crystal; space group; system; method; remark; result
WAl₄; I4/m; -1.2% equibiaxial strain in (100); PBE; doubtful: the cells may differ in a second way, such as a distortion that only some of them made, so their differences needn't come from the stated change; volume per atom 15 Å3/atom
LiSbCr₄O₈; Imm2; -; SevenNet-0 (machine-learned potential); "doubtful; without LO-TO splitting"; highest phonon wavenumber at q = 0 (without LO–TO splitting) 599 cm^-1